First-principles data

compound  symmetry  case  measured  theory  remark  theoretical band-gap energy [eV]
AgSnSb  P3m1  -  -  r2SCAN+rVV10  -  0.00
SrMg2PtGa  -  (100) slab, approx. thickness 9 Å, Si instead of the outermost Ga  -  HISS  -  0.00
TlMnVCl6  P312  (11-20)-oriented surface, 6.3 Å slab  -  HSE06  -  3.13
Sc2Pt4AlSi  Amm2  (010) surface, 8.8 Å film  -  r2SCAN+SOC  -  0.00
Ag2CdSiSe2Te2  Fmm2  (110)-oriented surface, 9.1 Å slab  -  HSE06  -  1.69
HfW2TiO8  Imm2  (100) surface, 10.1 Å film  -  BEEF-vdW  -  0.00
ordered Ga0.5In0.5P0.75As0.25  Cmm2  -  -  HSEsol  -  1.49
HfS2  R-3m  -  HfS2 (hexagonal): band gap 2.0 eV (indirect)  HSE06+D3  -  1.91
BaAg2VS4  I222  (010)-oriented surface, 3.5 Å slab  -  GGA-PBEsol  doubtful: the gap is so narrow that the bands may be crossed or inverted  0.03
MgSiSbAs  I212121  -  -  PBEsol+U  -  0.54
ordered Mg0.2Cd0.2Zn0.6Te  -  (010) slab, around 9 Å in thickness, indices relative to the ordered structure's axes  -  HISS  -  3.10
IrSbP  P21/c  -  -  HSE06  -  1.51
MoVS3Se  Pm  -  -  HSE06+D3(BJ)  -  0.00
Ir4CuGa3  I4/mmm  (100)-oriented surface, 8.5 Å slab  -  HISS  -  0.00
AuNiBi2  P-3m1  (10-10)-oriented surface, 15.0 Å slab  -  HSEsol+SOC  -  0.00
InGeGaTe3  Fmm2  -  -  HSE06  -  0.00
Zr6Ga2P  P-62m  -  -  HSE06  -  0.00
Co5Cu  P-6m2  (11-20)-oriented surface, 4.9 Å slab  -  HISS  -  0.00
BeCdZnTe3  P3m1  (11-20) surface, 8.5 Å film  -  GGA-PBEsol  -  1.91
ThPtAl  P-62m  (10-10)-oriented surface, 6.2 Å slab  -  HSE06  -  0.00
MgCoNi2N  P4/mmm  -  -  HSE06  -  0.00
Ti2WSi2  -  (101) slab, thickness ≈ 11 Å, indices referred to the ordered cell, Nb substituted for the outermost Ti  -  LDA  -  0.00
RbIn4I5  I4/m  -  -  TASK  -  3.27
Au2CuSn4  C2/m  (110)-oriented surface, 7.7 Å slab  -  r²SCAN  -  0.00